zinc-blende AlAs [F$\bar{4}$3m, #216], interstitial P ($\mathrm{P_{i}}$) diffusion, path: the lowest for long-range travel, charge +1
functional: hybrid DFT (HSE06)
remark: a doubtful electronic state; not checked against measurements
activation energy for migration: 0.73 eV

PdAl [P2$_{1}$3, #198], Al_Pd-V_Pd pair
functional: DFT (r2SCAN)
remark: this method missed its lab check on diffusion in compounds
activation energy for migration: 2.13 eV
E$_{a}$ of diffusion including the defect formation energy, stoichiometric compound at 300 °C: 5.25 eV

Ti$_{2}$N [P4$_{2}$/mnm, #136], vacancy-assisted Ta migration, on Ti's site, paired with a vacancy of Ti
functional: PBEsol on r2SCAN geometries
remark: not checked against measurements; activation energies built on it missed their lab check
3D migration barrier: 3.12 eV
E$_{saddle}$,max (solute hops) − E$_{min}$ (solute–vacancy pair): 3.12 eV

Ni adatom on Ni/Si-terminated fluorite NiSi2(331), ideal cut, lowest-energy termination
functional: DFT (r2SCAN)
remark: this method missed its lab check on pure metals' adatoms; a lower path may exist; this ideal face wouldn't be stable in equilibrium
activation energy for migration along [$\bar{1}$10]: 1.64 eV
energy barrier for migration parallel to [$\bar{1}$10] from the lowest metastable minimum on the path: 1.47 eV
diffusion barrier E$_{m}$ perpendicular to [$\bar{1}$10]: 2.45 eV